crystal; space group; functional; remark; energy of mixing from Ca3SnO and Ca3GeO in the Pm-3m structure [meV/atom]
Sn2Ca9GeO3; P-3m1; LDA; doubtful: it includes the strain energy of another functional's geometry; 2.697
Ca6SnGeO2; Fm-3m; PBE+D2; doubtful: it includes the strain energy of another functional's geometry; 6.337